First-principles data

| Formula | Space group | Theory | D(E) averaged from about 0.2 eV below to about 0.2 eV above EF [states/eV per atom] | Average electron speed at the Fermi level [10⁵ m/s] |
|---|---|---|---|---|
| rock-salt AlSb | Fm-3m | WC | 0.548 | 8.817 |